SrLaPd₂As₂ in Imm2 | SevenNet-0 (machine-learned potential) | formation energy -1.13 eV per atom